Within DD-r²SCANH, the point defect Br_I in H4NI phase III (1 out of 8) is found to have a calculated maximum bandgap in the neighbourhood of the Fermi energy of 6.039 eV and a calculated energy gap between occupied and unoccupied states of 6.039 eV.

Ca2Cr3O8 [C2/m, no. 12] was studied in HSE06, where its near-Fermi-level density of states (DOS, window half-width ≈ 0.4 eV) equals 0.001 states/eV per atom and its maximum spin magnetic moment on a single atom equals 1.842 μ_B.

Mn4RhCo3(100) surface [I4/mmm, no. 139] (8.1 Å slab) was studied in AM05 (remark: doubtful: it includes the strain energy of another functional's geometry), where its γ_surf equals 2.97 J m-2.

The (100) surface of Ti3Bi [I4/mcm] (10.7 Å film) was studied in HSE06, where its vacuum work function equals 3.86 eV.

Within LDA, TaNb2Mo3 [Pmma] (remark: doubtful: it includes the strain energy of another functional's geometry) is found to have a heat of formation of -0.08 eV/atom.

MgCo2BiO6 [R3, no. 146] was studied in r2SCAN, where its lattice parameter along the a axis equals 5.176 Å and its c-axis length equals 12.98 Å.

In4AlGa3N2As6 [Cm, no. 8] was studied in PBEsol, where its volume per atom equals 21.7 Å^3/atom.

LaAg2SnGe [I4mm] was studied in r2SCAN, where its near-Fermi-level density of states (DOS, window half-width ≈ 0.2 eV) equals 0.233 states/eV per atom.